Computed values

We ran r2SCAN on a substitutional vanadium impurity at the chromium site (9-fold site) in As1 Cr2 (P4/nmm) (substitution level 1/16) (remark: doubtful: the cells may be in different spin or electronic states, so their differences needn't come from the stated change) and found that its length of lattice vector a is 3.807 Å, its lattice parameter c is 6.550 Å, its ⟨d_NN⟩ (dopant site, 9-fold coordination) is 2.792 Å and its lattice volume change on a per-atom basis is 2.241 %. When a sheet of FeNb2S6 (C2/m) (1 layer) is calculated with rVV10, the formation enthalpy is -0.8 eV atom⁻¹. When a neutral B vacancy in UB2 (P6/mmm) (36-atom cell) is calculated with r2SCAN, the average outward movement of the atoms coordinating the defect site is 0.164 Å and the largest displacement of a host atom is 0.164 Å. When a (1 1 0)-oriented Pt3 Ru1 surface (P4/mmm) (film 5.8 angstroms in thickness) is calculated with r2SCAN, the surface energy per unit area is 2.4 J/m2. When the point defect Va(S) (q = 0) (next to 3 Ga) in ordered In0.375Ga0.625Se0.75S0.25 (Pm) (32-atom supercell) is calculated with r²SCAN+D3(BJ) (remark: doubtful: the cell, or its vacuum, may be too small for this result), the average outward movement of the atoms coordinating the defect site is 0.373 Å and the largest displacement of a host atom is 0.736 Å. When the point defect Lu(Nb) in CuAu-type NbIr (substitution level 1/16) is calculated with r2SCAN, the mean density of states in a window of roughly ±0.4 eV centred on E_F is 0.790 states/eV per atom. When the point defect S(O) (site 1 of 4) in Co1 O7 P2 (C2) (substitution level 1/21) is calculated with PBEsol (remark: doubtful: the moment doesn't fit the electron count, so bands are partly filled on this k-mesh), the mean density of states in a window of roughly ±0.4 eV centred on E_F is 0.444 states/eV per atom, the near-E_F spin polarization is -42.72 %, the total spin moment m_s of the cell is 6.876 μB and the largest atomic spin magnetic moment is 2.969 μB. When the point defect Zn(Co) (site 2 of 3) in B4 Co5 La2 (Fmmm) (substitution level 1/15) is calculated with PBEsol, the mean density of states in a window of roughly ±0.4 eV centred on E_F is 0.507 states/eV per atom. When the point defect P(Te) (site 5 of 5) in La2 Te5 (P2_1/m) (substitution level 1/20) is calculated with r²SCAN+D3(BJ), the ΔE_sub is 1.1 eV. We ran HSE06 on the point defect Va(O) (q = 0) (site 6 of 6) in Lu4 O12 Zr3 (P-1) (38-atom supercell) and found that its average outward movement of the atoms coordinating the defect site is 0.012 Å and its largest displacement of a host atom is 0.062 Å. We ran r2SCAN on a (1 1 0)-oriented Cd2 O1 S1 surface (I-42d) (film 5.8 angstroms in thickness) and found that its IP is 5.9 eV. When Ge3 La1 Y1 (C2/c) is calculated with HSE06, the mean density of states in a window of roughly ±0.4 eV centred on E_F is 0.423 states/eV per atom. When the (10-10) surface of Y2ZrIr3 (P63/mmc) (14.6 Å film) is calculated with HSEsol, the E_vac − E_F is 3.5 eV. When a (0 0 1)-oriented Ag4 Ga5 Zn2 surface (C2/m) (film 18.9 angstroms in thickness) is calculated with BEEF-vdW, the mean density of states in a window of roughly ±0.2 eV centred on E_F is 0.344 states/eV per atom. We ran PET-MAD-S 1.6 (machine-learned potential) on a (1 0 0)-oriented Ge1 S2 surface (Fdd2) (film 11.9 angstroms in thickness) (remark: doubtful: the cells may differ in a second way, such as a distortion that only some of them made, so their differences needn't come from the stated change) and found that its surface energy per unit area is 0.5 J/m2. We ran HSE12s on Fe6 Ni5 Pd1 (Cmmm) and found that its mean density of states in a window of roughly ±0.4 eV centred on E_F is 0.360 states/eV per atom. We ran HSE06 on Ir1 Nb1 Zn1 (P-62m) and found that its mean density of states in a window of roughly ±0.4 eV centred on E_F is 0.574 states/eV per atom. When the point defect Va(Pd) (q = 0) (site 3 of 3) in Ga3 La2 Pd4 Si1 (C222) (30-atom cell, chemical potentials of the pure elements) is calculated with BEEF-vdW (remark: doubtful: it includes the strain energy of another functional's geometry), the E_form is 1.4 eV. We ran PBEsol on Au1 O1 Y1 (P4/nmm) and found that its cell volume per atom is 17 Å3/atom. We ran PBEsol on Hg substituting for Zn in La4Pt3Zn (Pmm2) (1 in 4) and found that its mean density of states in a window of roughly ±0.4 eV centred on E_F is 0.797 states/eV per atom. When the point defect Y(Ag) (q = 0) in Ag1 Au1 Pd1 Y1 (I-4m2) (32-atom supercell) is calculated with r2SCAN, the average outward movement of the atoms coordinating the defect site is 0.038 Å and the largest displacement of a host atom is 0.135 Å. We ran HSE06 on ordered Cd0.8Mg0.2S0.6Te0.4 (Cm) and found that its calculated energy band gap is 1.7 eV. We ran r2SCAN on In1 Mg4 Pt4 Zn3 (P-43m) and found that its cell volume per atom is 19 Å3/atom. When the point defect Fe(Ni) in B1 Ni2 (I4/mcm) (substitution level 1/16) is calculated with PBEsol, the mean density of states in a window of roughly ±0.4 eV centred on E_F is 0.675 states/eV per atom, the near-E_F spin polarization is -7.65 %, the total spin moment m_s of the cell is 2.106 μB and the largest atomic spin magnetic moment is 1.568 μB. We ran HSE06 on a (1 0 0)-oriented Al1 As3 In2 surface (C2) (film 12.6 angstroms in thickness) and found that its surface energy per unit area is 0.7 J/m2. We ran r²SCAN+rVV10 on a neutral Al vacancy (12-fold site) in NbCoAl5 (P4/mmm) (28-atom cell) and found that its mean density of states in a window of roughly ±0.4 eV centred on E_F is 0.376 states/eV per atom. When the point defect Au(As) (q = 0) in ordered SrAuP0.5As0.5 (P-6m2) (24-atom cell, chemical potentials of the pure elements) is calculated with MACE-MPA-0 (machine-learned potential), the E_form is 1.4 eV. When O7 P1 V3 (R3m) is calculated with r2SCAN, the cell volume per atom is 12 Å3/atom. When the point defect Hf(Zr) (site 1 of 2) in C2 S1 Sb1 Zr4 (P-6m2) (substitution level 1/16) is calculated with MS-B86bl (remark: doubtful: it includes the strain energy of another functional's geometry), the ΔE_sub is 0.1 eV. When the (10-10) surface of CoPt5 (P-62m) (8.2 Å film) is calculated with WC, the magnetization M is 0.6 μ_B/atom. We ran r2SCAN on the point defect Pd(Te) (q = 0) in Cr2 Pd1 Te4 (I4_1/amd) (28-atom supercell) and found that its average outward movement of the atoms coordinating the defect site is -0.021 Å and its largest displacement of a host atom is 0.110 Å. We ran HSEsol on Cd1 O4 U1 (Cmmm) and found that its calculated energy band gap is 3.9 eV.